Calculated properties

Q: What does r²SCAN+rVV10 give for a single Ni adatom at a close-packed step on vicinal V(110) (remark: this method missed its lab check on metal adatoms; the adatom is metastable, as it's lower once it enters or rearranges the surface)?
A: The ΔE_ads at the bottom of the step, from the free atom (negative for exothermic adsorption) is -5.063 eV.